DFT results

* monoclinic Cr2SeCl8 (space group C2/m): r²SCAN+rVV10 net magnetization 0.00 μB per atom
* RbFe(SeO4)2 (space group P321): r²SCAN+U (remark: the magnetic order is undecided) net magnetization 0.42 μB per atom